First-principles data

| Compound | Symmetry | System | Method | Result |
|---|---|---|---|---|
| Pb3Ti2SnO9 | Pm | - | LDA+U | calculated minimum direct energy gap 2.497 eV |
| WPt3Te8 | Imm2 | - | rev-vdW-DF2 | DOS within ~0.4 eV of E_F 0.613 states/eV per atom |
| BiSbSe2Te | - | two-dimensional (2D) nanosheet | DFT-r2SCAN | electron affinity 4.7 eV |
| KTiSe2 | R3m | - | DFT-PBEsol | net spin moment 0.2 μ_B/atom |